[r2SCAN] rhombohedral AlLaO₃, complex of N on the O site and a vacancy on the O sublattice, most favourable atomic arrangement for each defect charge (remark: rough, as the host's stress is far from linear; not checked against measurements): relaxation volume (charge 0) = 1.2 Å³
[r2SCAN] alpha-Al₂O₃, complex of Ge on the Al site and Hf on the Al site, most favourable atomic arrangement for each defect charge (remark: not checked against measurements): relaxation volume (charge -2, Fermi level at the valence band top) = 28.4 Å³, relaxation volume (charge -2, Fermi level at the conduction band bottom) = 12.5 Å³, slope of the formation energy with tensile biaxial strain in the (001) plane (charge -2, Fermi level at the valence band top) = -1144 meV/%, slope of the formation energy with tensile strain under uniaxial stress along [100] (charge -2, Fermi level at the valence band top) = -403 meV/%
[r2SCAN] wurtzite GaN, complex of Cd on the Ga site and the Ga self-interstitial, most favourable atomic arrangement for each defect charge (remark: not checked against measurements): relaxation volume (charge 0) = 25.9 Å³, slope of the formation energy with tensile biaxial strain in the (001) plane (charge 0) = -275 meV/%, slope of the formation energy with tensile strain under uniaxial stress along [100] (charge 0, minimum over orientations) = -126 meV/%, slope of the formation energy with tensile strain under uniaxial stress along [100] (charge 0, maximum over orientations) = -76 meV/%
[r2SCAN] 4H-SiC, complex of B on the C site and a Si-on-C antisite, most favourable atomic arrangement for each defect charge (remark: not checked against measurements): relaxation volume (charge +1, Fermi level at the valence band top) = 17.8 Å³, relaxation volume (charge +1, Fermi level at the conduction band bottom) = 18.2 Å³, slope of the formation energy with tensile biaxial strain in the (001) plane (charge +1, Fermi level at the valence band top) = -367 meV/%, slope of the formation energy with tensile strain under uniaxial stress along [100] (charge +1, Fermi level at the valence band top, minimum over orientations) = -241 meV/%, slope of the formation energy with tensile strain under uniaxial stress along [100] (charge +1, Fermi level at the valence band top, maximum over orientations) = 39 meV/%
[DD-r²SCAN] A-type La₂O₃, complex of Ge on the La site and the O self-interstitial, most favourable atomic arrangement for each defect charge (remark: the pair may not be bound; not checked against measurements): relaxation volume (charge +1, Fermi level at the valence band top) = -0.7 Å³, relaxation volume (charge +1, Fermi level at the conduction band bottom) = -0.2 Å³, slope of the formation energy with tensile biaxial strain in the (001) plane (charge +1, Fermi level at the valence band top) = 225 meV/%, slope of the formation energy with tensile strain under uniaxial stress along [100] (charge +1, Fermi level at the valence band top, minimum over orientations) = -36 meV/%, slope of the formation energy with tensile strain under uniaxial stress along [100] (charge +1, Fermi level at the valence band top, maximum over orientations) = 84 meV/%
[r2SCAN] monoclinic ZrO₂ in P2₁/c, complex of N on the O site and Y on the Zr site, most favourable atomic arrangement for each defect charge (remark: not checked against measurements): relaxation volume (charge +3, Fermi level at the valence band top) = 13.4 Å³, relaxation volume (charge +3, Fermi level at the conduction band bottom) = 13.7 Å³
[HSE06] ordered Hf₀.₅Zr₀.₅O₂ in Pc, complex of F on the O site and Y on the Zr site, atomically ordered alloy, global-minimum geometry for each charge state q (remark: not checked against measurements): relaxation volume (charge 0) = 6.3 Å³, slope of the formation energy with tensile biaxial strain in the (001) plane (charge 0) = -106 meV/%, slope of the formation energy with tensile strain under uniaxial stress along [100] (charge 0) = -32 meV/%
[r2SCAN] MgO in Fm-3m, Na on Mg's site next to Ti on Mg's site, in its lowest form at each charge (remark: not checked against measurements): relaxation volume (charge +1, Fermi level at the valence band top) = 5.5 Å³, relaxation volume (charge +1, Fermi level at the conduction band bottom) = 15.3 Å³, slope of the formation energy with tensile biaxial strain in the (001) plane (charge +1, Fermi level at the valence band top, minimum over orientations) = -85 meV/%, slope of the formation energy with tensile biaxial strain in the (001) plane (charge +1, Fermi level at the valence band top, maximum over orientations) = -71 meV/%, slope of the formation energy with tensile strain under uniaxial stress along [110] (charge +1, Fermi level at the valence band top, minimum over orientations) = -44 meV/%, slope of the formation energy with tensile strain under uniaxial stress along [110] (charge +1, Fermi level at the valence band top, maximum over orientations) = -23 meV/%
[DD-r²SCAN] alpha-quartz SiO2 in P3221, C on O's site next to P on Si's site, in its lowest form at each charge (remark: not checked against measurements): relaxation volume (charge 0) = 1.1 Å³
[HSE06] HfO2 in Pca21, Y on Hf's site next to interstitial H, in its lowest form at each charge (remark: not checked against measurements): relaxation volume (charge 0) = 7.9 Å³, slope of the formation energy with tensile biaxial strain in the (001) plane (charge 0) = -141 meV/%, slope of the formation energy with tensile strain under uniaxial stress along [100] (charge 0) = -39 meV/%
[r2SCAN] Si-I, complex of Au on a lattice site and Bi on a lattice site, most favourable atomic arrangement for each defect charge (remark: the spin is unsure): relaxation volume (charge 0) = 18.6 Å³, slope of the formation energy with tensile biaxial strain in the (001) plane (charge 0, minimum over orientations) = -241 meV/%, slope of the formation energy with tensile biaxial strain in the (001) plane (charge 0, maximum over orientations) = -92 meV/%, slope of the formation energy with tensile strain under uniaxial stress along [110] (charge 0, minimum over orientations) = -145 meV/%, slope of the formation energy with tensile strain under uniaxial stress along [110] (charge 0, maximum over orientations) = 1 meV/%
[r2SCAN] TiSi₂ in Cmcm, migration of the B interstitial, kick-out of Si by B, highest saddle point for 3D diffusion, B coordinated by 3 Si and 1 Ti, host Si atoms displaced from their lattice sites (remark: rough, from a coarse k-mesh): relaxation volume = 13.6 Å³